GGA-PBEsol predicts that a substitutional hafnium impurity at the strontium site (7-fold site) in CuSr (space group Pnma, no. 62) (1 in 16) has a ΔE_sub of 1.3 eV.
GGA-PBEsol gives Ti substituting for Hf (next to 5 Hf, 4 Rh and 4 Zr) in Hf3ZrRh2 (space group P4mm) (1 in 12) a ΔE_sub of 0.2 eV.
GGA-PBEsol gives a substitutional silicon impurity at the aluminum site (next to 3 Al, 3 Co, 3 Cu and 2 Ir) in Al5Cu2Co2Ir (space group C2/m, no. 12) (1 in 15) a ΔE_sub of -0.2 eV.
PET-OMat-S (machine-learned potential) gives a substitutional magnesium impurity at the titanium site (12-fold site) in Ga2CuTi6 (space group P-62m, no. 189) (1 in 18) a ΔE_sub of 0.4 eV.
HSE06 gives a substitutional gold impurity at the lead site (site 4 of 4) in Pb7S5Se2 (space group C2/m, no. 12) (1 in 21) a ΔE_sub of 2.2 eV.
GGA-PBEsol predicts that a substitutional silver impurity at the titanium site (6-fold site) in NiTi2 (space group Fd-3m, no. 227) (1 in 16) has a ΔE_sub of 1.1 eV.
LDA predicts that a substitutional niobium impurity at the magnesium site in chalcopyrite magnesium silicon arsenide (1 in 16) (remark: doubtful: it includes the strain energy of another functional's geometry) has a ΔE_sub of 3.2 eV.
r²SCAN predicts that Se substituting for O (site 6 of 8) in V3GaO8 (space group P1) (1 in 24) (remark: doubtful) has a ΔE_sub of 4.8 eV.
BEEF-vdW gives a substitutional zirconium impurity at the tantalum site in Co9MoWTa (space group R3m, no. 160) (1 in 4) a ΔE_sub of 0.2 eV.
HSE06 gives a substitutional titanium impurity at the indium site in Al2GaInP4 (space group Amm2, no. 38) (1 in 4) (remark: doubtful: it includes the strain energy of another functional's geometry) a ΔE_sub of -0.4 eV.
r²SCAN predicts that Si substituting for Sn in AuSnSb2 (space group I-42d) (1 in 8) has a ΔE_sub of 0.4 eV.
GGA-PBEsol predicts that a substitutional chlorine impurity at the oxygen site (3-fold site) in fergusonite-type europium orthotantalate (1 in 16) has a ΔE_sub of 1.4 eV.
mBEEF predicts that a substitutional indium impurity at the cadmium site in Cd2RaSb2 (space group P-3m1, no. 164) (1 in 12) (remark: doubtful: it includes the strain energy of another functional's geometry) has a ΔE_sub of 0.5 eV.
PET-OMat-S (machine-learned potential) predicts that a substitutional gallium impurity at the aluminum site (site 6 of 9) in Al9Cu2Pt4 (space group P3m1, no. 156) (1 in 27) has a ΔE_sub of 0.4 eV.
GGA-PBEsol gives a substitutional tellurium impurity at the tin site in rutile stannic oxide (1 in 8) a ΔE_sub of 2.7 eV.
r²SCAN+D3(BJ) predicts that a substitutional iodine impurity at the tellurium site (site 1 of 6) in In3SbTe6 (space group P2_1/m, no. 11) (1 in 24) has a ΔE_sub of 0.0 eV.